DFT results

- WNbSi4, (001)-oriented film, roughly 12 angstroms thick: LDA density of states within about 0.2 eV of the Fermi level 0.439 states/eV per atom